Within DD-RSH-CAM, an iodine atom occupying a sulfur lattice site (IS) in Ge4SeS3 [P-1] (ordered-alloy cell, site 2i, Ge coordination number 3, mean interatomic distance to these Ge atoms 2.43 Å) is found to have a minimum I–Ge interatomic distance in charge state +1 of 2.81 Å, a Δr(I) from the lattice site, q = +1 of 0.13 Å, a minimum I–Ge interatomic distance in charge state 0 of 2.84 Å and a Δr(I) from the lattice site, q = 0 of 0.14 Å.